We ran HSE06 on Ti2Nb2WRu3 (P4/mmm) (remark: doubtful: it includes the strain energy of another functional's geometry) and found that its total energy minus that of the P4mm configuration in which 17% of pairs are unlike is 88.78 meV/atom.